Q: What does rev-vdW-DF2 give for the band of the Si-O stretch of OH bonded to Si (mixed with the motion of the slab's own bonds; bend of OH bonded to Si; one mode per cell) at the reacting site after the step O-H* + Si2Cl6 → O-Si(SiCl3)Cl2* + HCl (SiCl3 = trichlorosilyl) on amorphous SiO₂ with 4.1 OH/nm² (cell area 1.5 nm²) (remark: such values missed their lab check in r2SCAN+rVV10; one small patch, and a learned potential made the glass; the product may have lower forms; less sure, as it couples to atoms that were held)?
A: The harmonic wavenumber is 934 cm-1.

Task: estimate the PBEsol at r2SCAN's lattice result for the C_Al-Ca_Al complex in corundum (aluminum(III) oxide) (charge 0, C1 symmetry, local vibrational mode: the 2nd highest of 3) (remark: its lab check passed, but had no case like this).
Answer: harmonic wavenumber 1344 cm-1

Task: estimate the r²SCAN result for the C_Si-Cᵢ complex in diamond cubic elemental silicon (space group Fd3̄m, cubic) (charge 0, D2d symmetry, local vibrational mode: the 3rd highest of 3) (remark: the ground state's spin is unsure).
Answer: harmonic wavenumber 550 cm-1, harmonic wavenumber (64-site cell, one k-point) 550 cm-1 and harmonic wavenumber (¹³C in place of ¹²C at both of the defect's C) 540 cm-1

Task: estimate the RPBE at r2SCAN's lattice result for the Cl_C-Nᵢ complex in 4H-carborundum (space group P6₃mc, hexagonal) (4H polytype, charge 0, Cs symmetry, local vibrational mode: the only one found about its light atoms).
Answer: harmonic wavenumber 1137 cm-1

Q: What does rev-vdW-DF2 give for the band of the symmetric N-H stretch of NH2 bonded to Al (one mode per cell) at the reacting site after the step N-H* + Hf(NEtMe)4 → N-Hf(NEtMe)3* + HNEtMe on AlN(10-10), with one NH2 on each top Al and one H on each top N (0.9 nm² cell) (remark: the product may have lower forms)?
A: The harmonic wavenumber is 3393 cm-1.

Q: What does r2SCAN+rVV10 give for the band of the in-plane vibration of H bonded to three Ru (the lower in wavenumber of 2 such; one mode per cell) at the reacting site before the step OMe* + H* → MeOH (earlier: MeOH dissociates at a bond to H) on bare (0001)-oriented Ru (cell area 1.0 nm²) (remark: such values missed their lab check in r2SCAN+rVV10)?
A: The harmonic wavenumber is 767 cm-1 and the harmonic wavenumber with D in place of H is 543 cm-1.

Task: estimate the ωB97X-D3(BJ) result for gaseous IF3 (name: iodine trifluoride).
Answer: harmonic wavenumber (mode 1 of 6 in ascending order) 204 cm-1, harmonic wavenumber (mode 2 of 6 in ascending order) 204 cm-1, harmonic wavenumber (mode 3 of 6 in ascending order) 315 cm-1, harmonic wavenumber (mode 4 of 6 in ascending order) 579 cm-1, harmonic wavenumber (mode 5 of 6 in ascending order) 602 cm-1 and harmonic wavenumber (mode 6 of 6 in ascending order) 686 cm-1

Q: What does ωB97X-D3(BJ) give for gaseous AsHBr⁺ (singlet, cation of: bromohydridoarsenic)?
A: The harmonic wavenumber (mode 1 of 3 in ascending order) is 393 cm-1, the harmonic wavenumber (mode 2 of 3 in ascending order) is 810 cm-1 and the harmonic wavenumber (mode 3 of 3 in ascending order) is 2253 cm-1.

Task: estimate the PBEsol at r2SCAN's lattice result for the Vac_O-Hᵢ complex in monoclinic hafnium(IV) oxide (space group P2₁/c, monoclinic) (charge -1, at a 4-fold site of O, C1 symmetry, local vibrational mode: the 3rd highest of 3) (remark: may lie within the host's longitudinal optical band).
Answer: harmonic wavenumber 781 cm-1

Q: What does PBEsol give for the band of the antisymmetric N-H stretch of hydrogen-bonded NH2 bonded to Si (one mode per cell) at the reacting site before the step N-MoF5* + NH3 → N-MoF4(NH2)* + HF (earlier: MoF6 binds at N-H and loses F as HF; one surface proton had also moved) on β-Si₃N₄(0001) surface terminated with 6.0 NH₂ and 6.0 NH per nm² (cell area 1.5 nm²) (remark: such values missed their lab check in r2SCAN+rVV10)?
A: The harmonic wavenumber is 3474 cm-1.

Q: What does PBEsol at r2SCAN's lattice give for the Mg_Ga-Hᵢ complex in wurtzite gallium mononitride (charge 0, Cs symmetry, local vibrational mode: the 2nd highest of 4, a bend or wag of H across its bond to N)?
A: The harmonic wavenumber is 988 cm-1.

Q: What does ωB97X-D3(BJ) give for gaseous RhOI2⁺ (triplet, rearranged, cation of: diiodooxorhodium)?
A: The harmonic wavenumber (mode 1 of 6 in ascending order) is 92 cm-1, the harmonic wavenumber (mode 2 of 6 in ascending order) is 105 cm-1, the harmonic wavenumber (mode 3 of 6 in ascending order) is 133 cm-1, the harmonic wavenumber (mode 4 of 6 in ascending order) is 176 cm-1, the harmonic wavenumber (mode 5 of 6 in ascending order) is 246 cm-1 and the harmonic wavenumber (mode 6 of 6 in ascending order) is 956 cm-1.

Task: estimate the r2SCAN+rVV10 result for the band of the rock of CH3 bonded to Si (mixed with the antisymmetric Si-C stretch of CH3 bonded to Si; the 3rd highest in wavenumber of 3 such; 3 modes per cell) at the reacting site after the step O-H* + SiMe3(NMe2) → O-SiMe3* + HNMe2 on Ge(100)-(2×1) surface made up of H–Ge–Ge–OH dimers with all OH groups on one side of the row (cell area 1.3 nm²) (remark: the product may have lower forms).
Answer: harmonic wavenumber (intensity-weighted mean) 686 cm-1 and harmonic wavenumber with D in place of H 547 cm-1

Task: estimate the ωB97X-D3(BJ) result for gaseous PHBr⁻ (singlet, anion of: bromohydridophosphorus).
Answer: harmonic wavenumber (mode 1 of 3 in ascending order) 340 cm-1, harmonic wavenumber (mode 2 of 3 in ascending order) 807 cm-1 and harmonic wavenumber (mode 3 of 3 in ascending order) 2364 cm-1

Q: What does ωB97X-D3(BJ) give for gaseous ScCl2Br⁺ (doublet, cation of: bromodichloroscandium)?
A: The harmonic wavenumber (mode 1 of 6 in ascending order) is 56 cm-1, the harmonic wavenumber (mode 2 of 6 in ascending order) is 74 cm-1, the harmonic wavenumber (mode 3 of 6 in ascending order) is 155 cm-1, the harmonic wavenumber (mode 4 of 6 in ascending order) is 256 cm-1, the harmonic wavenumber (mode 5 of 6 in ascending order) is 409 cm-1 and the harmonic wavenumber (mode 6 of 6 in ascending order) is 531 cm-1.